First-principles data

Crystal, Space group, System, Functional, Result
TaNb2Si2, No. 127, (110) plane strained biaxially by -0.8%, MACE-MPA-0 (machine-learned potential), volume per atom 16 Å³ per atom
ZrNbMo2Cr4C4, I4mm, at 2.5 GPa, r²SCAN, relative volume variation -0.900 %